DFT results

1. FePdAl2 [P4/mmm]: mBEEF volume per atom 12.5 Å3/atom
2. tetragonal CsF2 [I4/mmm]: HSE06 volume per atom 21.9 Å3/atom